At the RPBE//r2SCAN+rVV10 level, the reaction Al* + CO(g) → Al(CO)* at a top Al atom (originally bonded to 2 O and 2 F) on non-crystalline Al2O3 with 7.2 F atoms per square nanometre (1.11 nm² surface cell) (remark: not checked against measurements; a state may be metastable; one patch of a glass that a learned potential made; the surface is metastable, as it has a lower form) shows a reaction energy for uptake of the ligand of 0.40 eV.